formula, space group, system, theory, remark, result
orthorhombic Ti2Ni3Si4 (110), "Cmce, no. 64", 4.7 Å slab, PBEsol, -, E_vac − EF 4.75 eV
monoclinic Ge2TeS2, "Cc, no. 9", "neutral vacant Te site, 30-atom host supercell, chemical potentials taken from the elemental phases", SCAN+rVV10, doubtful: it includes the strain energy of another functional's geometry, formation energy 0.98 eV
cubic BaSrIn (110), "F-43m, no. 216", 14.4 Å slab, mTASK, -, calculated Eg 0.00 eV
orthorhombic SrPd2Ga5, "Immm, no. 71", "Na dopant on a Sr site, 1-in-4 replacement", PBEsol, -, density of states within about 0.4 eV of the Fermi energy 0.327 states/eV per atom
Sc2Bi2Sb2Te9, -, "neutral Te vacancy (site 3 of 9) in a sheet, 30-atom cell", MS1, doubtful, E_vac − E_CBM 4.56 eV
cubic TiPdNiSn, "F-43m, no. 216", -, HSE06, -, density of states within about 0.2 eV of the Fermi energy 0.406 states/eV per atom; Fermi velocity averaged over the Fermi surface 4.737 10⁵ m/s
GaAl3BAs5, R3m, -, HSE06, -, calculated largest spacing between adjacent energy levels near the Fermi level 0.883 eV; calculated highest occupied to lowest unoccupied eigenvalue gap 0.883 eV
triclinic Sn8Ge2S9Se, "P1, no. 1", "neutral vacant Sn site (site 5 of 8), 40-atom host supercell, chemical potentials taken from the elemental phases", PET-OMat-S (machine-learned potential), -, formation energy 0.50 eV
monoclinic zirconium(IV) sulfide (ZrS2), "C2/m, no. 12", "neutral S antisite on the Zr site (site 2 of 2), S-rich case, periodic cell with 36 atoms", PBEsol, doubtful: it relaxed to a cell whose proportions differ from the given one's by over 8%, formation energy 1.67 eV
cubic lutetium trifluoride (LuF3), "Pm-3m, no. 221", -, DD-r²SCANH, -, calculated largest spacing between adjacent energy levels near the Fermi level 13.15 eV; calculated highest occupied to lowest unoccupied eigenvalue gap 13.15 eV
CrZn4, -, "(110) film, film thickness ~13 Å, {210}-oriented with respect to the parent cubic axes, Cu in place of the outermost Zn", PBEsol, -, magnetization M 0.70 μB per atom
bcc chromium metal, -, "Ga at a substitutional site, 1-in-32 replacement", r2SCAN, -, density of states within about 0.4 eV of the Fermi energy 0.642 states/eV per atom
tetragonal Sc3Co2Ga, "P4/mmm, no. 123", "neutral vacant Sc site (13-fold site), supercell size: 24 atoms", rev-vdW-DF2, -, density of states within about 0.4 eV of the Fermi energy 0.582 states/eV per atom; spin polarisation near the Fermi level 1.64 %; maximum spin magnetic moment on a single atom 0.441 μ_B
ScAuIn, P-6m2, "(11-20) surface, 4.7 Å film", HISS, -, calculated Eg 0.00 eV
monoclinic TiTaO4 (001), "P2/c, no. 13", 7.5 Å slab, HSE06, doubtful, calculated Eg 1.37 eV
tetragonal BaGd2PdO5 (101), "P4/mbm, no. 127", 8.7 Å slab, HSE03, -, IP 4.81 eV